Computed values

compound, symmetry, theory, magnetic moment per atom [μB per atom]
Nb7Mn6B2C6, "P6/m, No. 175", PBE, 0.00